First-principles data

SevenNet-0 (machine-learned potential) predicts that F14In2Lu3Sc (space group Imm2) has a volume per atom of 16.2 Å^3/atom.

r²SCAN gives La4NiPt3Sn2 (space group Cm) a volume per atom of 24.7 Å^3/atom.

r²SCAN predicts that S4Sc5Si (space group I4/m) has a volume per atom of 18.3 Å^3/atom.

GAM gives GeScZr (space group P4/nmm) a volume per atom of 21.1 Å^3/atom.